Computed values

orthorhombic HfTi$_2$SiO$_8$(010) in Cmm2, d$_{slab}$ = 9.7 Å by HSE06 => surface formation energy 1.00 J/m2